First-principles data

* Fm-3m Au(111) on Fd-3m C(100), fit 3: r2SCAN+rVV10 with HSE06 band edges (remark: this method failed a lab check: a barrier's change between two metals on one substrate) barrier height ΦBn 4.10 eV, barrier height ΦBp 1.21 eV [measured: Au on C (diamond): Schottky barrier for holes = 1.71 eV (300 K)]
* trigonal silica (01-11) with a rock-salt cadmium oxide (100) overlayer: r2SCAN+rVV10 work of separation 1.34 J m⁻², shortest distance across the interface 1.61 angstrom, interface dipole Δ -1.57 eV
* Pt3Ni/alumina: r2SCAN (remark: a learned potential made the glass; this method failed a lab check: effective work function on HfO₂) effective work function 5.11 eV
* Pnma LaGaO3(110) on Pcca BiGaO3(010): r2SCAN+rVV10 work of separation 1.03 J m⁻², shortest distance across the interface 2.13 angstrom, interface dipole Δ 0.753 eV
* orthorhombic Bi2GeO5 (1 1 1) surface (Cmc21): r2SCAN surface formation energy 0.9 J m⁻²
* silicon (100) covered by indium: r2SCAN with HSE06 band edges barrier height ΦBn 0.641 eV, barrier height ΦBp 0.478 eV [measured: In on Si: Schottky barrier for electrons = 0.66 eV (n-type Si, electrochemically deposited polycrystalline metal, I-V)]
* cubic potassium zinc fluoride (100) on top of hexagonal copper aluminum oxide (10-10): r2SCAN+rVV10 with HSE06 band edges VBO (film − the substrate) -3.47 eV, CBO (film − the substrate) -0.596 eV
* monoclinic alumina (100) on top of chalcopyrite magnesium germanium phosphide (001): r2SCAN+rVV10 with HSE06 band edges VBO (film − the substrate) -2.82 eV, CBO (film − the substrate) 1.73 eV